[r2SCAN meta-GGA] Y16Bi15CuO48 in P1: enthalpy of formation = -2.50 eV/atom
[r2SCAN meta-GGA] Gd₁₂Ta₃VO₂₈ (gadolinium tantalum vanadium oxide) in No. 12: enthalpy of formation = -3.56 eV/atom
[r2SCAN+rVV10] AlGeLiS₄ in No. 82: enthalpy of formation = -1.00 eV/atom
[r2SCAN+rVV10] Al₂SeTe in No. 187: enthalpy of formation = -0.59 eV/atom
[HSE06 hybrid DFT] La₁₆Bi₁₅GaO₄₈ (lanthanum bismuth gallium oxide) in No. 146: enthalpy of formation = -2.29 eV/atom
[r2SCAN meta-GGA] GeSi₇Ti₄ in No. 24: enthalpy of formation = -0.50 eV/atom
[r2SCAN+rVV10] As₇In₂₄RuTe₂₄ in No. 8: enthalpy of formation = -0.32 eV/atom
[r2SCAN meta-GGA] indium tellurate in No. 150: enthalpy of formation = -1.58 eV/atom